| crystal | space group | theory | incorporated Li content x (atoms/f.u.) |
|---|---|---|---|
| V2Al3Y3O12 | Ia-3d, no. 230 | the filling of voids (a learned potential's choice of filling) | 0.5 |